PBEsol run on corundum-type Cr2O3, under biaxial strain of -0.5% in the (11-20) plane finished: net magnetization = 0.00 Bohr magnetons per atom
BLYP run on rhombohedral Pt-Ni compound PtNi in R-3m, no. 166 finished: net magnetization = 0.50 Bohr magnetons per atom [measured: PtNi (disordered, Fm-3m): saturation moment per atom 0.25 μB (disordered, vibrating sample magnetometer)]
LDA (VWN) run on rhombohedral Co-Pd compound Co3Pd in R-3m, no. 166 finished: net magnetization = 1.32 Bohr magnetons per atom
rVV10 run on monoclinic cadmium nickel chloride (CdNiCl4) in C2/m, no. 12 finished: net magnetization = 0.33 Bohr magnetons per atom
PBE0 run on monoclinic NaCrP2S7 in C2, no. 5, +2.4% biaxial strain parallel to (001), zero out-of-plane strain finished: net magnetization = 0.27 Bohr magnetons per atom
PBEsol run on rhombohedral W-Co-Ni compound W4CoNi in R-3m, no. 166, under 9 GPa pressure finished: net magnetization = 0.13 Bohr magnetons per atom
PBE+U run on rhombohedral BiFeO3 in R3c, no. 161, under biaxial strain of +1.5% in the (0001) plane finished: net magnetization = 0.00 Bohr magnetons per atom [measured: BiFeO3 (perovskite): saturation moment per atom 0.01 μB (in a saturating field, 5 K, weak ferromagnetism of canted antiferromagnet, epitaxial film, SQUID magnetometry)]
PBE+U run on monoclinic gold vanadium oxide (AuVO4) in C2/c, no. 15 finished: net magnetization = 0.00 Bohr magnetons per atom
HSE06 run on MnS in I-4m2, +1% biaxial strain in the (001) plane finished: net magnetization = 0.00 Bohr magnetons per atom
RPBE run on Ti2NbVO8 in Cmm2, at 6 GPa finished: net magnetization = 0.16 Bohr magnetons per atom
PBE run on TlNaNiF4 in I4mm finished: net magnetization = 0.29 Bohr magnetons per atom
HSE06 run on rhombohedral vanadium telluride (V2Te3) in R-3, no. 148, at the lattice parameters of Cr2Te3 finished: net magnetization = 0.85 Bohr magnetons per atom
vdW-DF-cx run on hexagonal Hf-V compound HfV in P-6m2, no. 187 finished: net magnetization = 0.54 Bohr magnetons per atom
LDA run on CdMnTe2 in C2/m finished: net magnetization = 0.00 Bohr magnetons per atom
PBE run on tetragonal manganese cobalt gallium germanide (Mn3Co3GaGe) in P4mm, no. 99, uniaxial strain ε = +2% along [001] finished: net magnetization = 1.19 Bohr magnetons per atom
r2SCAN run on hexagonal hafnium titanium nitride (HfTiN2) in P-6m2, no. 187 finished: net magnetization = 0.18 Bohr magnetons per atom